Simulation summary

PET-OMAD-S+D3(BJ) (machine-learned potential) run on Mg3PAs [Cmme], -1.2% uniaxial strain along [001] finished: strain energy = 0.907 meV per atom, uniaxial tensile stress (negative in compression) = -1.130 GPa
PET-OMat-S (machine-learned potential) run on VNb2Ti3N6 [Amm2, #38], biaxial ε∥ = -1.5%, (001) plane finished: strain energy = 8.114 meV per atom, mean in-plane normal stress in the tension-positive convention = -8.972 GPa